Computed values

Calculations on cubic FePtPdCu (space group F$\bar{4}$3m) with LDA (remark: doubtful: it includes the strain energy of another functional's geometry) yield a formation energy of 0.0 eV atom⁻¹. Calculations on monoclinic ZnAl$_{2}$SnN$_{4}$ (space group Pm) with LDA (remark: doubtful: it includes the strain energy of another functional's geometry) yield a formation energy of -0.9 eV atom⁻¹.